## AgAuCl₆Cs₂ (I4/mmm, #139)
r2SCAN results
mh* (harmonic average over directions): 0.406 m_e

## Bi₄S₂SeTe₃ (Cm, #8)
LDA results
remark: doubtful: the gap is so narrow that the bands may be inverted
mh* (harmonic average over directions): 0.196 m_e

## Y2TaBiO8 (I-4m2)
PBEsol results
remark: doubtful
mh* (harmonic average over directions): 2.011 m_e

## ordered SrTe₀.₂₅S₀.₇₅ (Pm3̄m, #221)
PBEsol+D3(BJ) results
mh* (harmonic average over directions): 0.394 m_e
shear modulus (VRH average): 32.24 GPa
E_Hill: 79.98 GPa
maximum zone-centre vibrational frequency of the computational cell: 207.3 cm⁻¹
ΔH_mix relative to SrTe (Fm3̄m) and SrS (Fm3̄m): 86.67 meV per atom
isotropic Poisson ratio (VRH): 0.240

## CrS2 (R3m), sheet, 3 layers
HISS results
remark: doubtful
mh* (harmonic average over directions): 0.508 m_e

## Cd₄S₂SeTe (Cm, #8)
PBEsol+D3(BJ) results
mh* (harmonic average over directions): 0.241 m_e
ΔH_mix relative to Cd₄S₃Se (Cm) and Cd₄Te₃Se (Cm): 18.85 meV per atom

## Cu₂HPS₄ (P1, #1)
SG4 results
remark: doubtful
mh* (harmonic average over directions): 1.060 m_e

## GeH₃K (P2₁/m, #11)
r2SCAN results
mh* (harmonic average over directions): 1.202 m_e

## BeNaP (P6̄m2, #187)
PBEsol results
mh* (harmonic average over directions): 0.592 m_e
shear modulus (VRH average): 34.49 GPa
E_Hill: 85.06 GPa
elastic stiffness coefficient c11: 177.5 GPa
elastic stiffness coefficient c12: 41.98 GPa

## MgO₆Sn₄Zn (Cm, #8), isolated sheet, 2 layers
rVV10 results
mh* (harmonic average over directions): 2.628 m_e

## K2MgSnTe4 (I-42m)
revTPSS results
mh* (harmonic average over directions): 0.639 m_e

## AuCs₂H₅ (I4mm, #107)
r2SCAN results
mh* (harmonic average over directions): 1.468 m_e

## Ga2Te5 (C2/m)
LDA results
remark: doubtful: the gap is so narrow that the bands may be inverted
mh* (harmonic average over directions): 0.214 m_e

## Sc₂Se₃ (R3̄c, #167)
r2SCAN results
mh* (harmonic average over directions): 0.339 m_e

## AlInSrTe₄ (P4/nbm, #125)
r2SCAN results
mh* (harmonic average over directions): 0.609 m_e

## Ga₂GeO₆Si (P31m, #157)
PBEsol results
mh* (harmonic average over directions): 0.981 m_e
ΔH_mix relative to GaGeO₃ (P3̄1m) and GaSiO₃ (P3̄1m): -12.45 meV per atom